{"formula": "CsCl-type europium selenide", "xc": "HSE", "calculated electronic band gap [eV]": 0.6, "expt.": "EuSe (Fm-3m): band gap 1.8 eV (298 K)"}
{"formula": "adamantane (C₁₀H₁₆)", "sg": "P4̄2₁c", "xc": "r2SCAN+rVV10", "energy separation between the two highest valence bands [eV]": 0.00}
{"formula": "CuIrRuSi", "sg": "F4̄3m", "case": "Mössbauer signal from 99Ru nuclei", "xc": "r²SCAN", "Ru isomer shift relative to Ru metal [mm/s]": -0.53, "Ru quadrupole coupling constant [mm/s]": 0.00}
{"formula": "Au₇YZn₅", "sg": "Imm2", "xc": "r²SCAN", "mean imaginary part of the interband dielectric function from 800 to 2500 nm": 64}
{"formula": "Ga₃MoTi₄", "sg": "I4/mmm", "xc": "r²SCAN", "C_abs/V of a small sphere in water (400–700 nm) [μm²/μm³]": 9.3, "C_abs/V of a small sphere in water (700–1350 nm) [μm²/μm³]": 3.2}
{"formula": "WPt2", "sg": "I4/mmm", "xc": "r²SCAN", "density of states at the Fermi level [per eV per atom]": 0.61}
{"formula": "SrCaNiZn", "sg": "R3m", "xc": "r2SCAN+rVV10", "L*": 82, "color coordinate a*": -4, "CIELAB yellow-blue coordinate b*": 7, "C* (CIELAB color)": 8}
{"formula": "NiSO4", "sg": "Pmn21", "xc": "r2SCAN+U", "mean Ni Bader volume [Å³]": 9.2, "mean S Bader volume [Å³]": 3.4, "mean O Bader volume [Å³]": 12.5}
{"formula": "C₄H₁₆Cd₂O₁₅S", "sg": "C2/c", "xc": "r2SCAN+rVV10", "in-plane me* [m₀]": 0.98, "n-type DOS effective mass [m₀]": 0.85, "effective DOS Nc (T = 300 K) [cm⁻³]": 2e+19, "energy offset of the second conduction band from the first [eV]": 0.47, "mh* [m₀]": 16, "intralayer hole effective mass [m₀]": 14}
{"formula": "Ba₂S₅Sn", "sg": "P2₁/c", "xc": "r2SCAN+rVV10", "V/N [Å³/atom]": 27}
{"formula": "Ta2Se3", "sg": "C2/m", "xc": "r²SCAN", "mean Ta Bader volume [Å³]": 14.5, "mean Se Bader volume [Å³]": 24.6}
{"formula": "Cs₂I₆KRh", "sg": "Fm3̄m", "xc": "HSE", "calculated electronic band gap [eV]": 1.9}